Computed values

* trigonal zinc silicon nitride (ZnSiN2) (P3m1), (11-20) surface, 9.2 Å thick: DFT (PBE) E_surf 0.9 J/m2